r2SCAN+U shifted to the HSE06 gap gives PbMo(BO3)2 (R-3) a calculated onset above band gap of 0.32 eV, an onset of direct absorption at 10 per μm of 4.16 eV, a direct absorption at 589 nm of 6.4 per μm and an efficiency of an ideal solar cell 0.5 μm thick by direct absorption of 16.7 %. r2SCAN shifted to the HSE06 gap predicts that Na$_{2}$AgPdCl$_{6}$ (P1, no. 1) has a calculated onset above band gap of 0.22 eV, an onset of direct absorption at 10 per μm of 1.51 eV, a direct absorption at 589 nm of 37 per μm and an efficiency of an ideal solar cell 0.5 μm thick by direct absorption of 24.6 %. r2SCAN shifted to the HSE06 gap predicts that KMnAlH$_{6}$ (P-6m2, no. 187) has a calculated onset above band gap of 0.26 eV, an onset of direct absorption at 10 per μm of 2.64 eV, a direct absorption at 589 nm of 0.00 per μm and an efficiency of an ideal solar cell 0.5 μm thick by direct absorption of 10.4 %. r2SCAN+rVV10 shifted to the HSE06 gap predicts that MgCdSe$_{2}$ (Cm, no. 8) has a calculated onset above band gap of 0.06 eV, an onset of direct absorption at 10 per μm of 3.59 eV, a direct absorption at 589 nm of 0.00 per μm and an efficiency of an ideal solar cell 0.5 μm thick by direct absorption of 11.5 %.